Calculated properties

WFe₄Zn (F4̄3m), substitutional gold impurity at the iron site (Au_Fe), 1 out of 16 by r²SCAN → average DOS within approximately ±0.4 eV of the Fermi level 0.646 states/eV per atom, spin polarisation of the electronic states near the Fermi level 1.35 %, total spin magnetic moment of the cell 31.15 μB, maximum site-projected spin moment 2.544 μB
RhCo(100) slab (I4₁/amd), 7.2 Å thin film by PBEsol → workfunction 4.96 eV
Cu6ZnO8 (I4/mmm), P substituting for O, 1 in 16 by WC (remark: doubtful: it includes the strain energy of another functional's geometry) → substitution energy E_sub 2.55 eV
ZrTiSi (P31m), Ga substituting for Si (next to 6 Ti and 3 Zr), 1 in 9 by PBEsol → substitution energy E_sub 1.34 eV
SnSi₈C(010) slab (Cm), 7.4 Å thin film by rVV10 → workfunction 4.93 eV
CaZnSn (F4̄3m), neutral zinc monovacancy (V_Zn), relative to the pure elements, supercell of 24 atoms by PBEsol → defect formation enthalpy ΔH_f 0.48 eV
Cs₃RbBr₄ (Cmmm), substitutional tellurium impurity at the bromine site (Te_Br) (next to 5 Cs and 1 Rb), 1 out of 16 by r2SCAN+rVV10 → total spin magnetic moment of the cell 1 μB, maximum site-projected spin moment 0.790 μB
TaCu, (101) film, around 10 Å thick, {221} surface in the parent cubic setting, substitutional Ag on the outermost Cu sites by HSE06 → average DOS within approximately ±0.2 eV of the Fermi level 0.602 states/eV per atom
FeCoNi4S8 (I-4m2), Bi substituting for S (next to 1 Co and 3 Ni), 1 in 16 by rev-vdW-DF2 → average DOS within approximately ±0.4 eV of the Fermi level 0.576 states/eV per atom
NiPtCu6 (P4/mmm) by PET-OMat-S (machine-learned potential) → enthalpy of mixing ΔH_mix from the Pm3̄m end members PtCu₃ and NiCu₃ 7.238 meV per atom
Cd₂HgZn₂S₅ (Cm), neutral zinc monovacancy (V_Zn) (site 1 of 2), relative to the pure elements, supercell of 30 atoms by PBEsol+D3 (remark: doubtful: it includes the strain energy of another functional's geometry) → defect formation enthalpy ΔH_f 4.13 eV
Ag₃In (P6₃/mmc) by LDA (remark: doubtful: it includes the strain energy of another functional's geometry) → ΔE_f -0.06 eV/atom